Crystal & Space group & System & Theory & Remark & Result \\
\hline
PtS & P42/mmc & - & r²SCAN & without LO-TO splitting & highest-frequency Γ mode without LO–TO splitting 474 cm-1 \\
Pb$_2$WO$_5$ & Pnma, No. 62 & - & revTPSS & - & electron effective mass 0.75 m0 \\
Pd$_3$Cu$_3$Sn$_2$ & R$\bar{3}$m, No. 166 & on the lattice of Co3Cu3Sn2 & PBE & - & nearest-neighbor distance averaged over all atoms 2.549 angstrom; first-shell ⟨d⟩ at the Pd site 2.759 angstrom \\
ThPt2Si2 & I4/mmm & -2.4% biaxial strain in the (100) plane & LAK & - & DOS near E$_F$ (about ±0.2 eV) 0.420 states/eV per atom \\